[WC] Tl2AlH5 (space group P4/mmm, No. 123): electron band mass = 0.24 m_e